Calculations on MgVSi2O6 (C2/c) with r2SCAN+U yield an average electron effective mass of 0.47 m0.